According to r2SCAN with semicore states, the 24 Zn atoms in amorphous InGaZnO4 quenched at 3 K/ps (defect-free, melt-quenched sample 8) (remark: such values missed their lab check; a learned potential made the glass) has an average magnitude of the ⁶⁷Zn quadrupole coupling constant C_Q over all Zn atoms of 21.9 MHz, a ⁶⁷Zn QCC C_Q (mean magnitude over the 16 atoms with oxygen coordination number 4) of 23.3 MHz and a ⁶⁷Zn QCC C_Q (mean magnitude over the 7 atoms with oxygen coordination number 5) of 20.2 MHz.